DFT results

| formula | space group | method | result |
|---|---|---|---|
| WTi3C4 (tungsten titanium carbide) | #25 | DFT (LDA) | density of states N(E) averaged over approximately EF ± 0.2 eV 0.784 states/eV per atom |
| Be3CdSe2Te2 | #5 | WC | reciprocal of the direction-averaged inverse hole effective mass 0.323 mₑ |
| H6O2ICl | R3m | SevenNet-l3i5+D3(BJ) (machine-learned potential) | bulk modulus 13 GPa |
| Ta2CAs | R3m | DFT-r2SCAN | ΔEf -0.6 eV/atom |